Simulation summary

1. COS (carbonyl sulfide) [No. 160], at 0.5 GPa: HSE06+D3 lowest Γ-point phonon frequency excluding acoustic modes (imaginary reported as negative) 100.3 cm⁻¹
2. Hf3Fe4Sn [R-3m]: rVV10 lowest Γ-point phonon frequency excluding acoustic modes (imaginary reported as negative) 117.5 cm⁻¹
3. C2H6Hg2O6S2 [No. 15], at 6 GPa: rVV10 lowest Γ-point phonon frequency excluding acoustic modes (imaginary reported as negative) 19.86 cm⁻¹
4. Co8W2TiTa [No. 156]: DFT-PBEsol lowest Γ-point phonon frequency excluding acoustic modes (imaginary reported as negative) 24.81 cm⁻¹
5. SnInZnN3 [No. 9]: PET-OMAD-S (machine-learned potential) lowest Γ-point phonon frequency excluding acoustic modes (imaginary reported as negative) 90.89 cm⁻¹
6. Ru6Ag6CuNi3 [Fmm2]: SevenNet-l3i5 (machine-learned potential) lowest Γ-point phonon frequency excluding acoustic modes (imaginary reported as negative) 62.34 cm⁻¹
7. Al2Mo5C2N [No. 166]: PET-OMat-S (machine-learned potential) lowest Γ-point phonon frequency excluding acoustic modes (imaginary reported as negative) 57.95 cm⁻¹
8. V3MoC4 [P4/mmm]: DFT-HSE06 lowest Γ-point phonon frequency excluding acoustic modes (imaginary reported as negative) 161.9 cm⁻¹
9. Hg5SSeTe3 [No. 160]: PET-OMAD-S (machine-learned potential) lowest Γ-point phonon frequency excluding acoustic modes (imaginary reported as negative) 13.27 cm⁻¹
10. AlGeTaO6 [No. 102]: DFT-PBEsol lowest Γ-point phonon frequency excluding acoustic modes (imaginary reported as negative) 74.14 cm⁻¹, ⟨ε∞⟩ 4.698, mean long-wavelength refractive index 2.167
11. BaScSnF [P4/nmm]: vdW-DF3-opt2 lowest Γ-point phonon frequency excluding acoustic modes (imaginary reported as negative) 57.51 cm⁻¹
12. Sc4SrBaO8 [No. 162]: SG4 lowest Γ-point phonon frequency excluding acoustic modes (imaginary reported as negative) -60.89 cm⁻¹
13. C30H36Br2N2O4 [No. 2], at 1.5 GPa: rVV10 (remark: doubtful: the cell isn't fully relaxed) lowest Γ-point phonon frequency excluding acoustic modes (imaginary reported as negative) 33.44 cm⁻¹
14. Ba3LiMg4 [P4/mmm]: PET-MAD-S 1.6 (machine-learned potential) lowest Γ-point phonon frequency excluding acoustic modes (imaginary reported as negative) 34.66 cm⁻¹
15. CrMn2SiS6 [No. 146]: SevenNet-0 (machine-learned potential) lowest Γ-point phonon frequency excluding acoustic modes (imaginary reported as negative) 76.10 cm⁻¹
16. NiAl3 (nickel trialuminide) [No. 47], +1.6% biaxial strain in the (001) plane: DFT-PBEsol lowest Γ-point phonon frequency excluding acoustic modes (imaginary reported as negative) 147.2 cm⁻¹
17. Co5PtPd2 [No. 65]: EAM (force field) lowest Γ-point phonon frequency excluding acoustic modes (imaginary reported as negative) 77.33 cm⁻¹
18. IrCoZn6 [Pmm2]: DFT-PBEsol lowest Γ-point phonon frequency excluding acoustic modes (imaginary reported as negative) 75.33 cm⁻¹
19. SnZnAg2Se3Te [No. 8]: N12 lowest Γ-point phonon frequency excluding acoustic modes (imaginary reported as negative) 39.67 cm⁻¹
20. NaAlGeSe4 [I-4]: DFT-PBEsol lowest Γ-point phonon frequency excluding acoustic modes (imaginary reported as negative) 55.16 cm⁻¹, ⟨ε∞⟩ 6.101, mean long-wavelength refractive index 2.470
21. PbTi4C3 [No. 194]: PET-OMAD-S (machine-learned potential) lowest Γ-point phonon frequency excluding acoustic modes (imaginary reported as negative) 39.45 cm⁻¹
22. ZrAgPO5 [No. 15]: MACE-MPA-0 (machine-learned potential) lowest Γ-point phonon frequency excluding acoustic modes (imaginary reported as negative) 23.82 cm⁻¹
23. AuNi2Ti [No. 123]: SevenNet-0 (machine-learned potential) lowest Γ-point phonon frequency excluding acoustic modes (imaginary reported as negative) 74.60 cm⁻¹
24. RhPt4CrP [No. 123]: DFT-PBEsol lowest Γ-point phonon frequency excluding acoustic modes (imaginary reported as negative) 68.99 cm⁻¹
25. NbSc2SbO8 [No. 65]: DFT-PBEsol lowest Γ-point phonon frequency excluding acoustic modes (imaginary reported as negative) -62.27 cm⁻¹
26. AlNiCo2 [No. 123]: MACE-MPA-0 (machine-learned potential) lowest Γ-point phonon frequency excluding acoustic modes (imaginary reported as negative) 134.1 cm⁻¹
27. Ga3In8 [No. 12]: PET-OMAD-S (machine-learned potential) (remark: doubtful: it relaxed to a cell whose proportions differ from the given one's by over 8%) lowest Γ-point phonon frequency excluding acoustic modes (imaginary reported as negative) 29.00 cm⁻¹
28. Ga6AuLa [No. 123]: PET-OMAD-S (machine-learned potential) lowest Γ-point phonon frequency excluding acoustic modes (imaginary reported as negative) 30.53 cm⁻¹
29. Ag2InAlS2TeSe [P1]: PET-MAD-S 1.6 (machine-learned potential) lowest Γ-point phonon frequency excluding acoustic modes (imaginary reported as negative) 26.63 cm⁻¹
30. InSbS [No. 12]: rev-vdW-DF2 lowest Γ-point phonon frequency excluding acoustic modes (imaginary reported as negative) 46.10 cm⁻¹
31. Ni7Ti [No. 187]: DFT-PBEsol lowest Γ-point phonon frequency excluding acoustic modes (imaginary reported as negative) 136.9 cm⁻¹
32. InK2Br4Cl [No. 107]: PET-OMat-S (machine-learned potential) lowest Γ-point phonon frequency excluding acoustic modes (imaginary reported as negative) -28.95 cm⁻¹